DFT results

| Formula | System | Theory | Remark | Thermochemical threshold energy at 0 K [eV] |
|---|---|---|---|---|
| the gas-phase dissociative ionization e⁻ + Ru(CO)2(CNMe) → Ru(CO)2⁺ + CNMe + 2 e⁻ | CNMe: methyl isocyanide | r2SCAN-D4//ωB97X-D3(BJ) | not checked against measurements | 9.61 |
| gas-phase EI fragmentation TaO(OH) + e⁻ → [Ta(OH)]⁺ + O + 2e⁻ | - | CCSD(T)//ωB97X-D3(BJ) | not checked against measurements; a large triples correction; a ground state's spin is unsure | 15.13 |
| gas-phase dissociative electron attachment e⁻ + tBuI → CH3CICH3 + CH3⁻ | parent molecule: tert-butyl iodide | PBE0-D3(BJ)//ωB97X-D3(BJ) | not checked against measurements | 3.61 |
| gas-phase EI fragmentation ZrHF3 + e⁻ → [ZrHF2]⁺ + F + 2e⁻ | - | CCSD(T)//ωB97X-D3(BJ) | not checked against measurements | 14.60 |
| gas-phase ion-pair formation e⁻ + Si(CH2SiMe3)F3 → Si(CH2SiMe3)F2⁺ (rearranged) + F⁻ + e⁻ | - | PBE0-D3(BJ)//ωB97X-D3(BJ) | not checked against measurements | 9.13 |
| the gas-phase ion-pair formation e⁻ + GeCl3(OMe) → GeCl3⁻ + OCH3⁺ (rearranged) + e⁻ | - | ωB97M-V//ωB97X-D3(BJ) | not checked against measurements | 6.87 |
| gas-phase dissociative electron attachment e⁻ + MoF5(NHMe) → MoF5 + NHMe⁻ | - | B2GP-PLYP-D3(BJ)//ωB97X-D3(BJ) | not checked against measurements | 2.06 |
| the gas-phase dissociative electron attachment e⁻ + SiCl(SH) → Si(SH) + Cl⁻ | - | ωB97M-V//ωB97X-D3(BJ) | not checked against measurements | 0.85 |
| the gas-phase dissociative electron attachment e⁻ + MoCpBr → MoBr⁻ + Cp | - | r2SCAN-D4//ωB97X-D3(BJ) | not checked against measurements | 2.25 |
| gas-phase dissociative ionization e⁻ + Cu(OEt) → Cu⁺ + OEt + 2 e⁻ | - | B2GP-PLYP-D3(BJ)//ωB97X-D3(BJ) | not checked against measurements; a structure keeps a stray imaginary mode | 10.37 |
| gas-phase DEA reaction CHF2CF2CHF2 + e⁻ → CHF2CF2CF2 + H⁻ | parent molecule: 1,1,2,2,3,3-hexafluoropropane | r2SCAN-D4//ωB97X-D3(BJ) | not checked against measurements | 3.42 |
| NiO + F⁺ + 2e⁻ channel in the electron ionization of gas-phase NiOF | - | ωB97M-V//ωB97X-D3(BJ) | not checked against measurements; the double hybrid and the other functionals disagree | 21.94 |
| gas-phase DEA channel HOCH2CH2OH + e⁻ → HOCHCH2OH⁻ (as loosely bound fragments) + H | parent molecule: ethylene glycol | B2GP-PLYP-D3(BJ)//ωB97X-D3(BJ) | not checked against measurements | 1.22 |
| the gas-phase dissociative ionization e⁻ + TeS2 → TeS⁺ + S + 2 e⁻ | - | B2GP-PLYP-D3(BJ)//ωB97X-D3(BJ) | not checked against measurements | 11.13 |
| dissociative electron capture by Ru(NH2)3 in the gas phase giving Ru(NH2)2 + NH2⁻ | - | PBE0-D3(BJ)//ωB97X-D3(BJ) | not checked against measurements; a ground state's spin is unsure | 2.74 |
| the gas-phase dissociative electron attachment e⁻ + AlH(OSiMe3) → AlH + OSiMe3⁻ | - | B2GP-PLYP-D3(BJ)//ωB97X-D3(BJ) | not checked against measurements | 1.45 |